First-principles data

Calculations on the point defect Os_Hf in monoclinic HfO2 in P21/c, No. 14 (in its lowest form at each charge) with DD-r²SCAN (remark: not checked against measurements) yield an ε(0/−1) − E_v of 3.99 eV, a ∂(ε(0/-1) − E_VBM)/∂P of 17 meV/GPa and a pressure derivative of the (0/-1) level depth below the conduction-band minimum of -10 meV/GPa.